Computed values

Q: What does HSE06 give for InGaAl2N4 (space group C2/m) (at 8 GPa)?
A: The lattice constant a is 9.882 Å, the lattice constant b is 2.961 Å, the lattice constant c is 5.161 Å, the density is 6.576 g/cm³, the mean distance to the nearest neighbour is 2.033 Å and the shortest distance from N to its first shell of neighbours is 1.990 Å.